Calculated properties

Q: What does BLYP give for InSc3Sr2O8 (Cm, no. 8) (remark: doubtful: it includes the strain energy of another functional's geometry)?
A: The formation energy is -3.09 eV/atom.

Q: What does r2SCAN+D3(BJ) give for Zn2Mg3O5 (C2/m, no. 12)?
A: The atomic volume is 9.3 Å^3/atom.